First-principles data

the gas-phase ion-pair formation e⁻ + MoCp2F → MoCp2⁺ + F⁻ + e⁻ was studied in B2GP-PLYP-D3(BJ)//ωB97X-D3(BJ) (remark: not checked against measurements), where its thermochemical threshold energy at 0 K equals 7.07 eV.